DFT results

We ran PET-OMat-S (machine-learned potential) on the (100) face of löllingite-type ruthenium diarsenide (5.5 Å film) and found that its surface formation energy is 1.80 J/m². When the (010) face of Al2 N3 Ru1 (space group Pmmn) (4.2 Å film) is calculated with PET-OMAD-S (machine-learned potential), the surface formation energy is 1.22 J/m².